Calculated properties

EAM (force field) gives Ag<sub>2</sub>Cu<sub>3</sub> in R-3m (remark: without LO-TO splitting) a top optical phonon of 251 cm⁻¹.
MACE-MPA-0 (machine-learned potential) predicts that La2CoAlO6 in R-3 (remark: without LO-TO splitting) has a top optical phonon of 515 cm⁻¹.
DFT (PBEsol) predicts that WNi3Zn2 in P4/mmm (remark: without LO-TO splitting) has a top optical phonon of 262 cm⁻¹.
DFT (PBEsol) gives Co<sub>3</sub>PdNi in Cmcm (remark: without LO-TO splitting) a top optical phonon of 286 cm⁻¹.
DFT (PBEsol) gives RuCo4Al5 in P4/mmm (remark: without LO-TO splitting) a top optical phonon of 420 cm⁻¹.
SevenNet-l3i5 (machine-learned potential) predicts that TiPdNiAl in F-43m (remark: without LO-TO splitting) has a top optical phonon of 254 cm⁻¹.
MACE-MPA-0 (machine-learned potential) predicts that TaNb<sub>2</sub>VC<sub>2</sub> in P3m1 (remark: without LO-TO splitting) has a top optical phonon of 586 cm⁻¹.
DFT (PBEsol) predicts that PdCuGa in I4mm (remark: without LO-TO splitting) has a top optical phonon of 201 cm⁻¹.
DFT (PBEsol) predicts that TaMnPt2 in I4/mmm (remark: without LO-TO splitting) has a top optical phonon of 225 cm⁻¹.
PET-MAD-S 1.6 (machine-learned potential) predicts that ScHfCu in P4/nmm (remark: without LO-TO splitting) has a top optical phonon of 207 cm⁻¹.
MACE-MPA-0+D3(BJ) (machine-learned potential) predicts that MgSn<sub>3</sub>O<sub>4</sub> in C2/m (remark: without LO-TO splitting) has a top optical phonon of 519 cm⁻¹.
PET-OMAD-S (machine-learned potential) predicts that MgRh<sub>4</sub>Ge<sub>6</sub> in I-42m (remark: without LO-TO splitting) has a top optical phonon of 301 cm⁻¹.
DFT (r2SCAN) gives Ti<sub>5</sub>CrRh<sub>4</sub> in P4/mmm (remark: without LO-TO splitting) a top optical phonon of 329 cm⁻¹.
SevenNet-0 (machine-learned potential) predicts that ZrAuGa in Pnma (remark: doubtful: it relaxed to a cell whose proportions differ from the given one's by over 8%; without LO-TO splitting) has a top optical phonon of 213 cm⁻¹.
DFT (r2SCAN) gives Fe<sub>4</sub>Pt<sub>5</sub>Ni in P4/mmm (remark: without LO-TO splitting) a top optical phonon of 259 cm⁻¹.
DFT (PBEsol) predicts that Sr2Au in Pnnm (remark: without LO-TO splitting) has a top optical phonon of 131 cm⁻¹.